Calculated properties

DFT-HSE06 predicts that a (110)-oriented slab of ZrTiCu (thickness ≈ 9 Å, Li substituted for the outermost Cu) has a calculated E_gap of 0.0 eV.

MS1 predicts that a (001)-oriented slab of TiMoAl4 (~12 Å slab cut parallel to {001} of the tetragonal parent structure, with Ni occupying the outermost Ti sites) has a mean density of states in a window of roughly ±0.2 eV centred on E_F of 0.619 states/eV per atom.